Simulation summary

crystal & symmetry & system & functional & remark & result \\
\hline
La$_2$Ni$_4$PtSb$_3$ & #21 & substitutional Cd impurity at the Sb site (5-fold site), 1/9 substitution & DFT (PBEsol) & - & average DOS within approximately ±0.4 eV of the Fermi level 0.715 states/eV per atom \\
SSe$_7$Ta$_2$W$_2$ & #156 & - & r²SCAN+SOC & - & average DOS within approximately ±0.4 eV of the Fermi level 0.330 states/eV per atom \\
Al$_2$Cu$_8$NiRu & #156 & substitutional Pt impurity at the Ni site, 1/4 substitution & hybrid DFT (HSE06) & - & average DOS within approximately ±0.4 eV of the Fermi level 0.334 states/eV per atom \\
CsCl-type MnPd & - & substitutional Re impurity at the Mn site, 1/16 substitution & DFT (PBEsol) & - & average DOS within approximately ±0.4 eV of the Fermi level 0.686 states/eV per atom; spin polarization around the Fermi energy 0.23 %; largest atomic spin magnetic moment 3.902 μB \\
Fe$_2$O$_6$ScSn & #146 & substitutional Sb impurity at the Sn site, 1/4 substitution & DFT (PBEsol) & - & average DOS within approximately ±0.4 eV of the Fermi level 0.620 states/eV per atom; spin polarization around the Fermi energy 0.81 %; total spin moment m$_s$ of the cell 0.135 μB; largest atomic spin magnetic moment 3.508 μB \\
Al$_5$Mo & #182 & substitutional Sb impurity at the Mo site, 1/8 substitution & DFT (r2SCAN) & - & average DOS within approximately ±0.4 eV of the Fermi level 0.308 states/eV per atom \\
Au$_3$Ba$_2$Ge & #25 & - & WC & - & average DOS within approximately ±0.4 eV of the Fermi level 0.536 states/eV per atom \\
Mg8Bi & I4/mmm & neutral Bi vacancy, 72-atom cell & vdW-DF-C09 & - & average DOS within approximately ±0.4 eV of the Fermi level 0.407 states/eV per atom \\
NbRh$_5$Si & #123 & substitutional Au impurity at the Rh site (11-fold site), 1/20 substitution & hybrid DFT (HSE06) & - & average DOS within approximately ±0.4 eV of the Fermi level 0.508 states/eV per atom \\
Ca6Mg5Al & C2/m & neutral Ca vacancy (next to 1 Al, 6 Ca and 7 Mg), 24-atom cell & hybrid DFT (HSE06) & - & average DOS within approximately ±0.4 eV of the Fermi level 0.610 states/eV per atom \\
AuMg$_2$Y & #216 & neutral Mg-on-Y antisite, 32-atom host supercell & hybrid DFT (HSE06) & - & average DOS within approximately ±0.4 eV of the Fermi level 0.395 states/eV per atom \\
Sr2Pt3Sn & R-3m & Na substituting for Sr, 1 in 8 & MS2 & - & average DOS within approximately ±0.4 eV of the Fermi level 0.426 states/eV per atom \\
AlSe$_8$V$_4$ & #216 & neutral Al self-interstitial, 26-atom host supercell & DFT (PBEsol) & - & average DOS within approximately ±0.4 eV of the Fermi level 0.508 states/eV per atom; spin polarization around the Fermi energy 6.12 %; total spin moment m$_s$ of the cell 4.885 μB; largest atomic spin magnetic moment 1.068 μB \\
Ti2NbGe & P21/m & - & DFT (r2SCAN) & - & average DOS within approximately ±0.4 eV of the Fermi level 0.774 states/eV per atom; mixing energy relative to Ti$_3$Ge and Nb$_3$Ge in the Cmcm structure 12.42 meV atom⁻¹ \\
MgRh4Zn2Ge & P4/mmm & Ga substituting for Zn (site 2 of 2), 1 in 8 & r²SCAN+rVV10 & - & average DOS within approximately ±0.4 eV of the Fermi level 0.275 states/eV per atom \\
L12 Pt$_3$Ti & #221 & substitutional Cu impurity at the Ti site, 1/8 substitution & DFT (r2SCAN) & doubtful & average DOS within approximately ±0.4 eV of the Fermi level 0.441 states/eV per atom \\
Al$_5$Ir$_4$Nb & #123 & substitutional Ge impurity at the Al site (site 3 of 3), 1/20 substitution & DFT (r2SCAN) & - & average DOS within approximately ±0.4 eV of the Fermi level 0.322 states/eV per atom \\
Au$_3$Cu$_2$ & #164 & - & DFT (PBEsol) & - & average DOS within approximately ±0.4 eV of the Fermi level 0.331 states/eV per atom \\
In$_2$La$_2$OSc$_2$ & #139 & - & DFT (LDA) & - & average DOS within approximately ±0.4 eV of the Fermi level 0.684 states/eV per atom \\
PtRhSi$_2$Y & #119 & neutral Si-on-Rh antisite, 25-atom host supercell & optPBE-vdW & - & average DOS within approximately ±0.4 eV of the Fermi level 0.466 states/eV per atom \\
AlLaZn & #129 & - & DFT (PBEsol) & - & average DOS within approximately ±0.4 eV of the Fermi level 0.849 states/eV per atom \\
S$_6$Se$_2$Sn$_3$Ta & #6 & - & r²SCAN-L & - & average DOS within approximately ±0.4 eV of the Fermi level 0.182 states/eV per atom \\
awaruite (FeNi$_3$) & - & substitutional Pd impurity at the Fe site, 1/8 substitution & hybrid DFT (HSE06) & - & average DOS within approximately ±0.4 eV of the Fermi level 0.262 states/eV per atom; spin polarization around the Fermi energy -18.41 %; total spin moment m$_s$ of the cell 42.93 μB; largest atomic spin magnetic moment 3.492 μB \\
Ge$_3$Zr$_5$ & #193 & - & DFT (r2SCAN) & - & average DOS within approximately ±0.4 eV of the Fermi level 0.492 states/eV per atom \\